First-principles data

Task: estimate the DFT-r2SCAN result for a (100)-oriented surface of ordered ZnSe0.0625S0.9375 (I-43m, No. 217).
Answer: surface energy 1.4 J/m2

Task: estimate the r²SCAN+rVV10 result for a (10-17)-oriented surface of CuIO2Sr2 (R-3m, No. 166).
Answer: surface energy 0.6 J/m2

Q: What does r²SCAN+rVV10 give for a (20-23)-oriented surface of hP12-B2W?
A: The surface energy is 2.9 J/m2.

Task: estimate the DFT-r2SCAN result for the (001) surface of Lu2Ir2Ga (Immm).
Answer: surface energy 1.4 J/m2

Q: What does DFT-r2SCAN give for the (10-17) surface of Ba2AgO2Cl (R-3m)?
A: The surface energy is 0.5 J/m2.

Task: estimate the DFT-r2SCAN result for a (101)-oriented surface of GaIr2Y2 (Immm, No. 71).
Answer: surface energy 1.5 J/m2

Q: What does DFT-r2SCAN give for a (110)-oriented surface of FS15Zn16 (I-43m, No. 217)?
A: The surface energy is 0.5 J/m2.

Q: What does DFT-r2SCAN give for a (111)-oriented surface of GeSi31 (I-43m, No. 217) (remark: may be polar)?
A: The surface energy is 1.7 J/m2.

Q: What does r²SCAN+rVV10 give for a (10-10)-oriented surface of B3Os2 (P6_3/mmc, No. 194)?
A: The surface energy is 3.1 J/m2.

Q: What does r²SCAN+rVV10 give for a (01-15)-oriented surface of rhombohedral B2Mo?
A: The surface energy is 3.2 J/m2.

Task: estimate the DFT-r2SCAN result for a (110)-oriented surface of NbSi31 (I-43m, No. 217).
Answer: surface energy 1.5 J/m2

Q: What does r²SCAN+rVV10 give for a (111)-oriented surface of La3OPb (Pm-3m, No. 221)?
A: The surface energy is 1.1 J/m2.

Q: What does DFT-r2SCAN give for a (110)-oriented surface of Au2ScZr (Pm, No. 6)?
A: The surface energy is 1.3 J/m2.

Task: estimate the DFT-r2SCAN result for a (101)-oriented surface of Ca2Ir2Mg (Immm, No. 71).
Answer: surface energy 1.0 J/m2

Task: estimate the DFT-r2SCAN result for the (110) surface of HfSi31 (I-43m).
Answer: surface energy 1.5 J/m2

Task: estimate the DFT-r2SCAN result for a (110)-oriented surface of BrS15Zn16 (I-43m, No. 217) (another termination).
Answer: surface energy 0.5 J/m2

Task: estimate the r²SCAN+rVV10 result for the (11-20) surface of SrGaGeH (P3m1).
Answer: surface energy 1.0 J/m2

Task: estimate the DFT-r2SCAN result for a (100)-oriented surface of rock-salt MgO.
Answer: surface energy 1.1 J/m2
Measurements on it find a surface energy of 1.2 J/m² (NaCl structure, (100) face, cleavage).

Task: estimate the r²SCAN+rVV10 result for a (001)-oriented surface of La2SbTe (P4/mmm, No. 123).
Answer: surface energy 0.7 J/m2

Task: estimate the r²SCAN+rVV10 result for a (111)-oriented surface of AlAu2Hf (Fm-3m, No. 225).
Answer: surface energy 1.4 J/m2

Q: What does r²SCAN+rVV10 give for a (021)-oriented surface of B4Os3Sc (Cmcm, No. 63)?
A: The surface energy is 3.7 J/m2.

Q: What does r²SCAN+rVV10 give for a (21-30)-oriented surface of hexagonal B2Os?
A: The surface energy is 2.9 J/m2.